Simulation summary

We ran PET-MAD-S 1.6 (machine-learned potential) on In2PN (P-4m2) and found that its Debye temperature (elastic) is 310.2 K.

When neutral interstitial H (H_i) in Ga2CS (R3m) (relative to the pure elements, supercell of 28 atoms) is calculated with DFT (r2SCAN) (remark: doubtful: it includes the strain energy of another functional's geometry), the E_form is 0.94 eV.